FeRh4Ir (Pmmm)
functional: r2SCAN
formation enthalpy: -0.04 eV/atom